Simulation summary

At the a learned potential, on slabs that it relaxed and DFT didn't level, LaInAs [P4/nmm] shows a mean surface energy of the equilibrium shape, from slabs that a learned potential relaxed and DFT didn't of 0.72 J/m², a share of the equilibrium shape on its main form of face, from slabs that a learned potential relaxed and DFT didn't of 65 %, a flatness of the equilibrium shape, from slabs that a learned potential relaxed and DFT didn't of 1, an elongation of the equilibrium shape, from slabs that a learned potential relaxed and DFT didn't of 1.04 and a sphericity of the equilibrium shape, from slabs that a learned potential relaxed and DFT didn't of 0.83. In experiments on CuAlTe2 (I-42d), the band gap is 2.06 eV (chalcopyrite, 300 K), the band gap is 2.06 eV and the density is 5.5 g/cm³ (chalcopyrite). At the HSE06 level, chalcopyrite copper aluminum telluride shows a calculated least direct gap of 2.22 eV, a calculated band gap with spin-orbit coupling of 2.02 eV, a density of 5.19 g/cm³ and an energy above competing phases of -71 meV/atom. At the r2SCAN level, Cu3Se8 [R-3] shows a bulk modulus of 52 GPa. According to HSE06+TS (on r2SCAN+D4's structures), CdF2·2H2O [I-4m2] (scheme: MBD-FI, parts: layers) has an exfoliation energy in HSE06+TS of 96.0 meV/Å². At the HSE06 level, MgVSi2O6 [C2/c] shows a calculated least direct gap of 3.39 eV. At the r2SCAN level, the (121) surface plane of La2CuAlO6 [P21/c] shows a surface energy of 1.3 J/m2. At the r2SCAN+rVV10 level, B2 RuAl [Pm-3m] shows a magnetic moment of 0.0 μB/atom. At the r2SCAN level, mullite-type Bi2Al4O9 shows a static dielectric constant of 13. According to PBEsol, ordered Zr0.5Ti0.5Ge0.5Si1.5 [C2] has a magnetic moment of 0.0 μB/atom. At the r2SCAN level, Y2Cu5Be2Al3 [C2/m] shows a formation energy of -0.4 eV/atom. At the r2SCAN level, TiAgGe2 [P-1] shows a calculated band gap of 0.0 eV. At the r2SCAN level, W2NiPt3 [Pmmn] shows a shear modulus of 129 GPa and a Young's modulus of 338 GPa. At the r2SCAN+rVV10 level, Mg4Al6Te13 [I-43m] shows a calculated least direct gap of 1.71 eV. At the the study of a defect (r2SCAN+rVV10, against HSE06's band edges) level, interstitial H in Cu2CdGeTeSe3 [Cm] shows a defect's formation energy in mid-gap, under the growth that favours it of 1.62 eV. At the r2SCAN+U, scaled to measurement level, MgBeSe2 [I-42d] shows an energy of Mn²⁺'s emission from r2SCAN+U of 2.15 eV. At the r2SCAN level, the (001) surface plane of Ba3HfTi2N6 [C2/m] shows an adsorption energy of whole CH4 in r2SCAN of -0.12 eV. At the r2SCAN level, LuHfTaN4 [P21/c] shows a formation energy of -1.7 eV/atom. According to r2SCAN+U, CuBO2 [I-42d] has a shear modulus of 92 GPa and a Young's modulus of 242 GPa. According to r2SCAN, ReMnIr2 [P4/mmm] has a largest atomic moment of 3.75 μB, a magnetisation of 0.00 T, a size of the spin polarisation at Fermi level of 0.00 % and a lead of parallel spins over the best other order of -187.2 meV per magnetic atom. According to r2SCAN+rVV10, ordered Cs0.5Li0.5Zn6Al [Amm2] has a volume of 18 Å³/atom. At the the study of doping limits (r2SCAN, against HSE06's band edges) level, (NH4)6Tl3Mg8RuF27 [P1] shows a n-type doping limit below the conduction-band bottom of 4.17 eV and a p-type doping limit above the valence-band top of -0.97 eV. According to r2SCAN, KBa2O(PO4) [I4/mcm] has a formation energy of -2.8 eV/atom. At the r2SCAN+U level, the (110) surface plane of Mn2Si(P2O7)2 [C2/c] shows a surface energy of 0.8 J/m2. According to HSE06, SrNb2O4 [Pmm2] has a calculated least direct gap of 2.45 eV and a calculated band gap with spin-orbit coupling of 1.83 eV.